compound	space group	system	theory	result	experiment
W6Ni7Be16	Fm-3m	no spin	r²SCAN	density 9.63 g/cm³; cohesive energy 5.15 eV/atom; states at Fermi level 0.386 per eV per atom	-
BaTcP	P4/nmm, no. 129	-	GGA-PBEsol	density 5.52 g/cm³; states at Fermi level 0.89 per eV per atom	-
lithium vanadium disulfide	P-3m1, no. 164	-	r2SCAN+rVV10	density 3.26 g/cm³; energy above competing phases -26 meV/atom; cohesive energy 4.56 eV/atom; states at Fermi level 0.15 per eV per atom	-
TiV3O6	R3	-	r2SCAN+U	density 4.80 g/cm³; energy above competing phases -3 meV/atom	-
PdGeS3	C2/m, no. 12	-	r2SCAN+rVV10	density 4.27 g/cm³; energy above competing phases -1 meV/atom; cohesive energy 3.98 eV/atom	PdGeS3 (monoclinic): density = 4.298 g/cm³ (X-ray density)
chromium(II,III) fluoride	P-1, no. 2	-	r2SCAN+U	density 3.35 g/cm³; energy above competing phases 28 meV/atom	-
BaAu2S2	I41/amd, no. 141	-	r2SCAN+rVV10	density 7.52 g/cm³; energy above competing phases -38 meV/atom; cohesive energy 4.27 eV/atom	-
Ba3Ti2Os2O12	Pn-3m, no. 224	-	r²SCAN	density 7.25 g/cm³; cohesive energy 6.00 eV/atom; states at Fermi level 0.094 per eV per atom	-
Cs2BaVI6	P21/c	-	GGA-PBE	density 4.28 g/cm³; energy above competing phases 52 meV/atom; cohesive energy 2.94 eV/atom	-
FeB2	Pmmn	-	r²SCAN	density 5.65 g/cm³; cohesive energy 5.79 eV/atom; states at Fermi level 0.18 per eV per atom	-
rhodium(III) oxide	Pbcn, no. 60	-	r²SCAN	density 8.31 g/cm³; energy above competing phases -33 meV/atom; cohesive energy 4.77 eV/atom	density = 8.36 g/cm³ (II, orthorhombic Pbna, 298 K, X-ray density)
Rb4MnF6	P4/mmm, no. 123	-	r2SCAN+U	density 3.91 g/cm³; energy above competing phases 12 meV/atom	-
SrCrO2	Cmcm, no. 63	-	r2SCAN+U	density 4.85 g/cm³; energy above competing phases 71 meV/atom	-
Y2Rh3Sn5	Cmc21, no. 36	-	r²SCAN	density 8.54 g/cm³; energy above competing phases -21 meV/atom; cohesive energy 4.84 eV/atom; states at Fermi level 0.40 per eV per atom	-
Mg5As2O10	P-1, no. 2	-	GGA-PBE	density 3.81 g/cm³; energy above competing phases 78 meV/atom; cohesive energy 4.73 eV/atom	-
Ni5O6	C2/m, no. 12	-	r2SCAN+U	density 6.12 g/cm³	-
SrMnF6	R-3m	-	r2SCAN+U	density 4.30 g/cm³	density = 4.43 g/cm³ (BaGeF6 type, powder, X-ray density)
LiSrAgTe2	P2/m, no. 10	-	r2SCAN+rVV10	density 5.31 g/cm³; energy above competing phases 9 meV/atom; cohesive energy 3.53 eV/atom	-
Mn3B10	P2/m, no. 10	-	r²SCAN	density 4.75 g/cm³; energy above competing phases 27 meV/atom; cohesive energy 5.74 eV/atom; states at Fermi level 0.09 per eV per atom	-
yttrium sesquibromide	C2/m, no. 12	-	r2SCAN+rVV10	density 4.70 g/cm³; cohesive energy 4.39 eV/atom	-
chalcopyrite magnesium germanium phosphide	-	-	r2SCAN+rVV10	density 3.01 g/cm³; energy above competing phases 11 meV/atom; cohesive energy 3.63 eV/atom	MgGeP2 (sphalerite, F-43m): density = 2.92 g/cm³ (298 K, X-ray)
MnZrO3	R3c, no. 161	-	r2SCAN+U	density 5.28 g/cm³; energy above competing phases 28 meV/atom	-
RhCuAl	P2/m	-	r²SCAN	density 8.38 g/cm³; cohesive energy 5.02 eV/atom; states at Fermi level 0.196 per eV per atom	-
CaGeO3	C2/c	-	r²SCAN	density 3.98 g/cm³; energy above competing phases 14 meV/atom; cohesive energy 5.42 eV/atom	CaGeO3 (perovskite, Pnma): density = 5.17 g/cm³
Ho2Pd2SbTe	P-4m2	-	r²SCAN	density 9.31 g/cm³; energy above competing phases 157 meV/atom; states at Fermi level 0.38 per eV per atom	-
Co3Sb4O6F6	I-43m, no. 217	-	GGA-PBE	density 5.12 g/cm³; energy above competing phases 123 meV/atom; cohesive energy 4.21 eV/atom	-
Li2Cu2O3	C2/c, no. 15	-	r²SCAN	density 4.90 g/cm³; energy above competing phases 90 meV/atom; cohesive energy 4.02 eV/atom	-
Rb5Au3S4	C2, no. 5	-	r2SCAN+rVV10	density 4.54 g/cm³; energy above competing phases 55 meV/atom; cohesive energy 3.24 eV/atom	-
Li2Mo5Ga	P4/mmm, no. 123	-	GGA-PBE	density 7.79 g/cm³; cohesive energy 4.55 eV/atom; states at Fermi level 0.78 per eV per atom	-
Tl2Ba(SeO4)2	R-3m, no. 166	-	r²SCAN	density 6.24 g/cm³; cohesive energy 3.97 eV/atom	-
Na2EuSiO4	I-42m, no. 121	-	r²SCAN	density 4.63 g/cm³; cohesive energy 5.18 eV/atom	-
V2MoSi6	C222, no. 21	-	r²SCAN	density 5.28 g/cm³; energy above competing phases 12 meV/atom; cohesive energy 5.23 eV/atom; states at Fermi level 0.46 per eV per atom	-